Simulation summary

scalar-relativistic PBE0 predicts that the Rh–La pair (neutral atoms, isolated) (lowest-energy state found, classical scattering from the repulsive branch, as a function of c.m. collision energy) (remark: not checked against measurements) has a momentum-transfer cross section (at 100 eV) of 4.94 Å², a momentum-transfer cross section (at 300 eV) of 3.40 Å², a momentum-transfer cross section (at 1000 eV) of 1.99 Å² and a momentum-transfer cross section (at 3000 eV) of 1.08 Å².
ωB97X-D3(BJ) gives gaseous NbI4⁺ (singlet, cation of: niobium tetraiodide) a zero-point energy of 0.094 eV, a lowest harmonic wavenumber of 57 cm-1 and a highest harmonic wavenumber of 329 cm-1.